First-principles data

NiVGe (Pnma, no. 62) by r²SCAN -> density 7.66 g/cm³, energy above competing phases -56 meV/atom, cohesive energy 4.80 eV/atom, states at Fermi level 0.15 per eV per atom
Mg6SiO8 (Fm-3m, no. 225) by PBEsol, of the electrons alone, at long wavelengths -> refractive index 1.756, birefringence 0.000
Zn4Ni3 (P63/m, no. 176) by r2SCAN, from the Fermi surface -> mean plasma frequency 4.94 eV
Cu3Zn (P-6m2) by r²SCAN -> net moment 0.00 μB per atom
Ti3Ga2N (P4132) by r²SCAN -> logarithmic mean energy of the phonons that couple in r2SCAN 27.8 meV, London penetration depth without defects in r2SCAN 99 nm, coherence length without defects in r2SCAN 405 nm, product of λ and the phonons' mean square energy in r2SCAN 429 meV²
Al2Zn3Te6 (R3, no. 146) by HSE -> calculated band gap 2.46 eV
TlAgO2 (R-3m) by r²SCAN (remark: without scattering by electrons) -> lattice thermal conductivity along a at 300 K by the Boltzmann equation in r2SCAN 5.58 W/(m K), lattice thermal conductivity along b at 300 K by the Boltzmann equation in r2SCAN 5.58 W/(m K), lattice thermal conductivity along c at 300 K by the Boltzmann equation in r2SCAN 8.08 W/(m K), mean lattice thermal conductivity with one isotope of each element at 300 K by the Boltzmann equation in r2SCAN 6.43 W/(m K), lattice thermal conductivity in its best direction at 300 K by the Boltzmann equation in r2SCAN 8.08 W/(m K)
In2Ta3Cl9 (C2/m) by r²SCAN -> net moment 0.00 μB per atom
GaZn2Mn (P4/mmm, no. 123) by r²SCAN -> density 7.59 g/cm³, energy above competing phases -2 meV/atom, cohesive energy 2.38 eV/atom, states at Fermi level 0.31 per eV per atom
PbNb8O14 (Pbam) by r²SCAN -> density 6.86 g/cm³, energy above competing phases 17 meV/atom, cohesive energy 6.65 eV/atom
SbAs3Te6 (Cm) by r2SCAN+rVV10 -> calculated band gap 0.48 eV
Sc3SeS2 (P63/mmc, no. 194) by r²SCAN -> bulk modulus 101 GPa
Ni7Cu5 (Pmm2), (012) surface by r²SCAN -> surface energy 2.13 J/m²
Sr3SiO5 (I4/mcm) by Meep, on r2SCAN with the gap of HSE06 -> wire-grid extinction ratio at 193 nm 1.6 dB, wire-grid transmittance at 193 nm 88 %
GaCuSeS (I212121, no. 24) by AMSET without the carriers' screening of phonons (r2SCAN's bands fitted to HSE06's, with spin-orbit coupling) -> mobility of holes at 600 K by AMSET 23 cm²/(V s), peak power factor with holes at 600 K by AMSET 24.9 μW/(cm K²), Seebeck coefficient with 10¹⁹ holes per cm³ at 600 K by AMSET 446 μV/K, peak figure of merit with holes at 600 K for an assumed lattice 0.76, mobility of holes at 600 K by AMSET along the second-best axis 23 cm²/(V s), rate at which polar phonons scatter holes in the pure crystal at 600 K 90.8 per ps
BiSr2RbO5 (Immm, no. 71) by r²SCAN -> calculated band gap 1.79 eV